Compound, Functional, Remark, Result
"amorphous In–Si–Sn–O (28.6 at.% In, 7.2 at.% Si, 2.3 at.% Sn and 61.9 at.% O)", r2SCAN+rVV10, a learned potential made the glass; this method failed its lab check; its conductivities tend to be low, κAF(600 K) 0.803 W/(m K)
"amorphous Hf–Y–Al–O (16.2 at.% Hf, 11.4 at.% Y, 9.2 at.% Al and 63.2 at.% O)", r2SCAN+rVV10, a learned potential made the glass; this method failed its lab check; its conductivities tend to be low, κAF(600 K) 0.993 W/(m K)
amorphous Si80N20 at 2.373 g/cm³, r2SCAN+rVV10, a learned potential made the glass; this method failed its lab check; its conductivities tend to be low, κAF(600 K) 0.838 W/(m K)
amorphous Sn80Si12Al8 oxide, r2SCAN+rVV10, a learned potential made the glass; this method failed its lab check; its conductivities tend to be low, κAF(100 K) 0.403 W/(m K); κAF(150 K) 0.542 W/(m K); κAF(200 K) 0.639 W/(m K); κAF(250 K) 0.708 W/(m K); κAF(400 K) 0.817 W/(m K); κAF(500 K) 0.850 W/(m K)
amorphous InGeSe (atomic ratio In:Ge:Se = 19:47:34), r2SCAN+rVV10, a learned potential made the glass; this method failed its lab check; its conductivities tend to be low, κAF(600 K) 0.242 W/(m K)
"amorphous Hf–Ti–O (19.7 at.% Hf, 13.7 at.% Ti and 66.7 at.% O)", r2SCAN+rVV10, a learned potential made the glass; this method failed its lab check; its conductivities tend to be low, κAF(100 K) 0.402 W/(m K); κAF(150 K) 0.580 W/(m K); κAF(200 K) 0.718 W/(m K); κAF(250 K) 0.820 W/(m K); κAF(400 K) 0.988 W/(m K); κAF(500 K) 1.04 W/(m K)
"amorphous Sn–Mg–O (26.2 at.% Sn, 10.7 at.% Mg and 63.1 at.% O)", r2SCAN+rVV10, a learned potential made the glass; this method failed its lab check; its conductivities tend to be low, κAF(600 K) 0.980 W/(m K)
"amorphous Si–Ca–B–Al–O (15.9 at.% Si, 9.7 at.% Ca, 7.4 at.% B, 5.8 at.% Al and 61.2 at.% O)", r2SCAN+rVV10, a learned potential made the glass; this method failed its lab check; its conductivities tend to be low, κAF(600 K) 0.944 W/(m K)
"amorphous Hf–Si–Al–O (18.3 at.% Hf, 12.2 at.% Si, 3.4 at.% Al and 66.1 at.% O)", r2SCAN+rVV10, a learned potential made the glass; this method failed its lab check; its conductivities tend to be low, κAF(100 K) 0.331 W/(m K); κAF(150 K) 0.456 W/(m K); κAF(200 K) 0.549 W/(m K); κAF(250 K) 0.620 W/(m K); κAF(400 K) 0.743 W/(m K); κAF(500 K) 0.786 W/(m K)
amorphous Ge41Sb7Se28S24, r2SCAN+rVV10, a learned potential made the glass; this method failed its lab check; its conductivities tend to be low, κAF(600 K) 0.204 W/(m K)
amorphous AgGeAsSe (atomic ratio Ag:Ge:As:Se = 22:19:29:30), r2SCAN+rVV10, a learned potential made the glass; this method failed its lab check; its conductivities tend to be low, κAF(600 K) 0.211 W/(m K)
amorphous SiC₀.₁₂₇N₀.₁₃₉ (mass density 2.364 g cm⁻³), r2SCAN+rVV10, a learned potential made the glass; this method failed its lab check; its conductivities tend to be low, κAF(600 K) 0.802 W/(m K)
amorphous Zn48Sn35Ga17 oxide, r2SCAN+rVV10, a learned potential made the glass; this method failed its lab check; its conductivities tend to be low, κAF(100 K) 0.460 W/(m K); κAF(150 K) 0.598 W/(m K); κAF(200 K) 0.692 W/(m K); κAF(250 K) 0.756 W/(m K); κAF(400 K) 0.855 W/(m K); κAF(500 K) 0.885 W/(m K)
"amorphous Ti–Nb–Hf–O (16.9 at.% Ti, 12.5 at.% Nb, 1.9 at.% Hf and 68.8 at.% O)", r2SCAN+rVV10, a learned potential made the glass; this method failed its lab check; its conductivities tend to be low, κAF(100 K) 0.469 W/(m K); κAF(150 K) 0.667 W/(m K); κAF(200 K) 0.811 W/(m K); κAF(250 K) 0.914 W/(m K); κAF(400 K) 1.08 W/(m K); κAF(500 K) 1.14 W/(m K)
amorphous GeS (atomic ratio Ge:S = 41:59), r2SCAN+rVV10, a learned potential made the glass; this method failed its lab check; its conductivities tend to be low, κAF(600 K) 0.234 W/(m K)
"amorphous In–Sn–Al–Hf–O (14 at.% In, 13.2 at.% Sn, 6.6 at.% Al, 2.9 at.% Hf and 63.2 at.% O)", r2SCAN+rVV10, a learned potential made the glass; this method failed its lab check; its conductivities tend to be low, κAF(600 K) 0.953 W/(m K)
"amorphous Sn–Zn–Ga–O (25.4 at.% Sn, 9.2 at.% Zn, 2.2 at.% Ga and 63.2 at.% O)", r2SCAN+rVV10, a learned potential made the glass; this method failed its lab check; its conductivities tend to be low, κAF(100 K) 0.445 W/(m K); κAF(150 K) 0.596 W/(m K); κAF(200 K) 0.701 W/(m K); κAF(250 K) 0.775 W/(m K); κAF(400 K) 0.891 W/(m K); κAF(500 K) 0.926 W/(m K)
"amorphous Zn–Ge–In–O (30.2 at.% Zn, 8.4 at.% Ge, 5.8 at.% In and 55.7 at.% O)", r2SCAN+rVV10, a learned potential made the glass; this method failed its lab check; its conductivities tend to be low, κAF(600 K) 0.777 W/(m K)
"amorphous Si–Mg–O (24.5 at.% Si, 13.2 at.% Mg and 62.3 at.% O)", r2SCAN+rVV10, a learned potential made the glass; this method failed its lab check; its conductivities tend to be low, κAF(100 K) 0.477 W/(m K); κAF(150 K) 0.681 W/(m K); κAF(200 K) 0.821 W/(m K); κAF(250 K) 0.920 W/(m K); κAF(400 K) 1.09 W/(m K); κAF(500 K) 1.15 W/(m K)
amorphous SbTeSe (atomic ratio Sb:Te:Se = 35:27:38), r2SCAN+rVV10, a learned potential made the glass; this method failed its lab check; its conductivities tend to be low, κAF(100 K) 0.154 W/(m K); κAF(150 K) 0.162 W/(m K); κAF(200 K) 0.165 W/(m K); κAF(250 K) 0.167 W/(m K); κAF(400 K) 0.168 W/(m K); κAF(500 K) 0.169 W/(m K)
"amorphous Bi–Pb–O (29.1 at.% Bi, 13.7 at.% Pb and 57.3 at.% O)", r2SCAN+rVV10, a learned potential made the glass; the cells have voids; this method failed its lab check; its conductivities tend to be low, κAF(100 K) 0.213 W/(m K); κAF(150 K) 0.276 W/(m K); κAF(200 K) 0.320 W/(m K); κAF(250 K) 0.350 W/(m K); κAF(400 K) 0.394 W/(m K); κAF(500 K) 0.406 W/(m K)
amorphous GeSiTeSe (atomic ratio Ge:Si:Te:Se = 16:44:14:26), r2SCAN+rVV10, a learned potential made the glass; this method failed its lab check; its conductivities tend to be low, κAF(600 K) 0.209 W/(m K)
amorphous SbTeSeS (atomic ratio Sb:Te:Se:S = 13:37:23:27), r2SCAN+rVV10, a learned potential made the glass; this method failed its lab check; its conductivities tend to be low, κAF(100 K) 0.134 W/(m K); κAF(150 K) 0.140 W/(m K); κAF(200 K) 0.142 W/(m K); κAF(250 K) 0.144 W/(m K); κAF(400 K) 0.145 W/(m K); κAF(500 K) 0.145 W/(m K)
"amorphous Zn–Ge–W–O (26.5 at.% Zn, 10.2 at.% Ge, 4.1 at.% W and 59.2 at.% O)", r2SCAN+rVV10, a learned potential made the glass; this method failed its lab check; its conductivities tend to be low, κAF(600 K) 0.719 W/(m K)
"amorphous Hf–Al–Zr–O (22.4 at.% Hf, 10.2 at.% Al, 2.5 at.% Zr and 65 at.% O)", r2SCAN+rVV10, a learned potential made the glass; this method failed its lab check; its conductivities tend to be low, κAF(100 K) 0.393 W/(m K); κAF(150 K) 0.564 W/(m K); κAF(200 K) 0.698 W/(m K); κAF(250 K) 0.799 W/(m K); κAF(400 K) 0.966 W/(m K); κAF(500 K) 1.02 W/(m K)
amorphous Ag23Sb23Se27Te27, r2SCAN+rVV10, a learned potential made the glass; this method failed its lab check; its conductivities tend to be low, κAF(100 K) 0.162 W/(m K); κAF(150 K) 0.170 W/(m K); κAF(200 K) 0.173 W/(m K); κAF(250 K) 0.175 W/(m K); κAF(400 K) 0.176 W/(m K); κAF(500 K) 0.176 W/(m K)
"amorphous Ta–Ti–Nb–Te–O (15.8 at.% Ta, 6.4 at.% Ti, 2.1 at.% Nb, 6.1 at.% Te and 69.7 at.% O)", r2SCAN+rVV10, a learned potential made the glass; this method failed its lab check; its conductivities tend to be low, κAF(600 K) 0.811 W/(m K)
amorphous B58Si23N19 at 2.611 g/cm³, r2SCAN+rVV10, a learned potential made the glass; this method failed its lab check; its conductivities tend to be low, κAF(100 K) 0.440 W/(m K); κAF(150 K) 0.700 W/(m K); κAF(200 K) 0.896 W/(m K); κAF(250 K) 1.04 W/(m K); κAF(400 K) 1.27 W/(m K); κAF(500 K) 1.35 W/(m K)
amorphous GeTeSe (atomic ratio Ge:Te:Se = 21:50:29), r2SCAN+rVV10, a learned potential made the glass; this method failed its lab check; its conductivities tend to be low, κAF(600 K) 0.127 W/(m K)
amorphous SiSbSe (atomic ratio Si:Sb:Se = 15:15:70), r2SCAN+rVV10, a learned potential made the glass; this method failed its lab check; its conductivities tend to be low, κAF(100 K) 0.119 W/(m K); κAF(150 K) 0.126 W/(m K); κAF(200 K) 0.129 W/(m K); κAF(250 K) 0.130 W/(m K); κAF(400 K) 0.133 W/(m K); κAF(500 K) 0.133 W/(m K)
amorphous SiB₃.₅C₅.₅ (mass density 2.907 g cm⁻³), r2SCAN+rVV10, a learned potential made the glass; this method failed its lab check; its conductivities tend to be low, κAF(600 K) 2.31 W/(m K)
"amorphous Hf–Al–La–O–N (27.8 at.% Hf, 6.8 at.% Al, 3 at.% La, 46.8 at.% O and 15.6 at.% N)", r2SCAN+rVV10, a learned potential made the glass; this method failed its lab check; its conductivities tend to be low, κAF(100 K) 0.373 W/(m K); κAF(150 K) 0.512 W/(m K); κAF(200 K) 0.623 W/(m K); κAF(250 K) 0.706 W/(m K); κAF(400 K) 0.844 W/(m K); κAF(500 K) 0.887 W/(m K)